Calculations on Ti2MnIr in P4/mmm, no. 123 with r2SCAN meta-GGA yield a R at λ = 450 nm of 62 %, a R at λ = 550 nm of 62 %, a R at λ = 633 nm of 62 % and a R at λ = 650 nm of 61 %.